Calculated properties

compound & case & functional & remark & harmonic freq. (intensity-weighted avg.) [cm^-1] \\
\hline
OH-terminated α-cristobalite SiO$_{2}$(101) with 4.9 single Si-OH groups per nm² & band of the Si-O stretch of OH bonded to Si (mixed with the bend of OH bonded to Si; motion of the slab's own bonds; 8 modes per cell) at the reacting site before the step O-H* + MoCl5 → O-MoCl4* + HCl, 1.6 nm² cell & DFT (PBEsol) & such values missed their lab check in r2SCAN+rVV10 & 910 \\